First-principles data

We ran PW91 on a sheet of NbOS and found that its vacuum work function is 6.04 eV.
When a two-dimensional crystal of TiSnS₄ is calculated with DFT (PBEsol) (remark: doubtful), the vacuum work function is 6.29 eV.
We ran r2SCAN meta-GGA on a two-dimensional crystal of SrHfSe₆ (remark: doubtful) and found that its vacuum work function is 4.88 eV.
We ran DFT (PBE) on a sheet of TiSnS2Se2 (on the lattice of HfSnS2Se2) and found that its vacuum work function is 6.10 eV.
We ran DFT-LDA on a two-dimensional crystal of CoNiBr₄ (isotropic in-plane strain of +1.5%) and found that its vacuum work function is 5.81 eV.
When a two-dimensional crystal of GeSc₂Se₂Te₂ (isotropic in-plane strain of +1%) is calculated with r2SCAN meta-GGA (remark: doubtful), the vacuum work function is 5.16 eV.
We ran DFT (PBE) on a two-dimensional crystal of HfMoSe₄ and found that its vacuum work function is 5.67 eV.
When a two-dimensional crystal of TiSnSSe₃ (+2% uniaxial strain along the shortest lattice vector) is calculated with DFT (PBEsol), the vacuum work function is 5.78 eV.
We ran r2SCAN meta-GGA on a two-dimensional crystal of HfTaSe₂Te₂ (+4% uniaxial strain along the shortest lattice vector) (remark: doubtful) and found that its vacuum work function is 4.49 eV.
We ran DFT (PBEsol) on a sheet of TaNbO2Se2 and found that its vacuum work function is 5.93 eV.
We ran vdW-DF-C09 on a two-dimensional crystal of TiSSe (constrained to the MoSSe lattice) and found that its vacuum work function is 5.85 eV.
When a two-dimensional crystal of NbTeSe is calculated with DFT (PBEsol), the vacuum work function is 4.74 eV.
When a sheet of FeI2 (+1% uniaxial strain along a shortest lattice vector) is calculated with DFT (PBEsol), the vacuum work function is 4.88 eV.
When a two-dimensional crystal of Ga₂Se₂Te is calculated with rSCAN (remark: doubtful), the vacuum work function is 5.61 eV.
We ran optB88-vdW on a two-dimensional crystal of HfZrSn₂Se₈ (+2.4% uniaxial strain along the shortest lattice vector) and found that its vacuum work function is 6.17 eV.
We ran PBE+SOC on a two-dimensional crystal of ordered W₀.₅Mo₀.₅S₂ (uniaxial strain of +0.5% in the sheet plane, transverse to the shortest primitive vector) and found that its vacuum work function is 5.66 eV.
When a two-dimensional crystal of TaPtS₄ (isotropic in-plane strain of +4.5%) is calculated with RPBE+SOC, the vacuum work function is 5.31 eV.
We ran WC on a two-dimensional crystal of titanium ditelluride and found that its vacuum work function is 4.84 eV.
We ran DFT (PBEsol) on a two-dimensional crystal of MoPtS₄ and found that its vacuum work function is 5.21 eV.
We ran DFT-LDA on a two-dimensional crystal of titanium dichloride and found that its vacuum work function is 4.32 eV.
When a two-dimensional crystal of SnBi₂Se₄ is calculated with rev-vdW-DF2 (remark: doubtful), the vacuum work function is 5.15 eV.
When a sheet of VZrSe4 (+1.2% biaxial strain in its plane) is calculated with DFT (PBEsol), the vacuum work function is 5.53 eV.
We ran DFT (PBEsol) on a sheet of Ag2Ga2SeSTe2 (remark: doubtful) and found that its vacuum work function is 4.93 eV.
We ran DFT (PBEsol) on a two-dimensional crystal of WSSe (remark: doubtful) and found that its vacuum work function is 4.83 eV.